Computed values

formula	symmetry	case	method	remark	calculated band gap [eV]	experiment
Pb2TiSnO6	P4mm, no. 99	uniaxial [110] strain of +2%, laterally clamped	PBEsol0	-	2.8	-
ordered In0.5Ga0.25Al0.25N	Cm, no. 8	+0.75% [100] uniaxial strain	HSE06@PBE	-	1.7	-
Ca3AsCl3	Pm-3m, no. 221	-	PBE0@PBE	-	3.5	-
MnNiF4	Cmmm, no. 65	-2.4% [100] uniaxial strain	PBE0	-	4.9	-
MgAl	Fd-3m, no. 227	-	rSCAN	-	0.0	MgAl (phase not stated): band gap = 0 eV (metallic, no gap)
TiO2	P42/nmc, no. 137	at the lattice parameters of HfO2	WC	-	1.7	unstrained TiO2 (anatase, I41/amd): band gap = 3.2 eV (bulk)
Zr2SSe3	P-3m1	-	DFT (LDA)	doubtful: the gap is so narrow that the bands may be crossed or inverted	0.1	-
ordered HfGe0.5Si0.5Se	P-4m2, no. 115	-	DFT-PBE	-	0.0	-
scheelite-type ZrGeO4	-	-	DFT (LDA)	-	3.6	-
MgBi2TiO6	R-3, no. 148	-	B3LYP	-	4.1	-
Ta5NbN3	Cm	+2% biaxial strain in the (001) plane	DFT-PBE	-	0.0	-
AlPSe4	I222	-	r²SCAN+D3(BJ)	-	1.6	-